TiMoSi4 [C2/m], (100) surface, 13.5 Å film | DFT-r2SCAN | average nearest-neighbor distance ⟨dNN⟩: 2.498 Å | film thickness measured between the outermost atomic centers: 12.16 Å | smallest interatomic separation: 2.362 Å
alpha-Sr2CrO4 [I4/mmm], (001) surface, 12.6 Å film | DFT-r2SCAN | average nearest-neighbor distance ⟨dNN⟩: 2.107 Å | film thickness measured between the outermost atomic centers: 10.27 Å | smallest interatomic separation: 1.893 Å
La2Au4Ag3, (001) thin film, about 7 Å thick, orientation given in the ordered crystal's axes, with copper in place of the outermost gold | DFT-PBEsol | average nearest-neighbor distance ⟨dNN⟩: 2.757 Å | thickness excluding van der Waals radii: 4.268 Å | nearest-neighbor distance between a substituted site and the rest of the film: 2.641 Å
CsNaHgF6 [P312, No. 149], (11-20)-oriented surface, 5.9 Å thick film | DFT-PBEsol | average nearest-neighbor distance ⟨dNN⟩: 2.125 Å | film thickness measured between the outermost atomic centers: 5.389 Å | smallest interatomic separation: 1.954 Å
ordered GaP0.75Sb0.25 [I-42m, No. 121], (100)-oriented surface, 14.0 Å thick film | DFT-PBEsol | average nearest-neighbor distance ⟨dNN⟩: 2.380 Å | film thickness measured between the outermost atomic centers: 11.70 Å | smallest interatomic separation: 2.319 Å
YNi2Ga, (11-20) thin film, about 12 Å thick, orientation given in the ordered crystal's axes, with indium in place of the outermost gallium | DFT-PBEsol | average nearest-neighbor distance ⟨dNN⟩: 2.474 Å | thickness excluding van der Waals radii: 10.88 Å | nearest-neighbor distance between a substituted site and the rest of the film: 2.525 Å
LiSnBr3 [P21/m, No. 11], (010)-oriented surface, 6.5 Å thick film | DFT-r2SCAN | average nearest-neighbor distance ⟨dNN⟩: 2.550 Å | film thickness measured between the outermost atomic centers: 4.320 Å | smallest interatomic separation: 2.409 Å
ZrNb2C3 [Immm, No. 71], (010)-oriented surface, 6.8 Å thick film | DFT-r2SCAN | average nearest-neighbor distance ⟨dNN⟩: 2.202 Å | film thickness measured between the outermost atomic centers: 4.626 Å | smallest interatomic separation: 2.099 Å
ScPtAgIn [F-43m, No. 216], (110)-oriented surface, 9.3 Å thick film | DFT-r2SCAN | average nearest-neighbor distance ⟨dNN⟩: 2.749 Å | film thickness measured between the outermost atomic centers: 7.820 Å | smallest interatomic separation: 2.665 Å
CoSbS3 [C2/m, No. 12], 2D sheet, 1L | r2SCAN+rVV10 | average nearest-neighbor distance ⟨dNN⟩: 2.315 Å | thickness excluding van der Waals radii: 2.935 Å | lattice constant a: 6.113 Å
Ca2ZnNAs [P21/m], (010) surface, 3.8 Å film | DFT-HSE06 | average nearest-neighbor distance ⟨dNN⟩: 2.154 Å | film thickness measured between the outermost atomic centers: 2.496 Å | smallest interatomic separation: 1.909 Å
La4RhPd [P4/mcc, No. 124], (101)-oriented surface, 4.7 Å thick film | DFT-r2SCAN | average nearest-neighbor distance ⟨dNN⟩: 2.789 Å | film thickness measured between the outermost atomic centers: 3.420 Å | smallest interatomic separation: 2.655 Å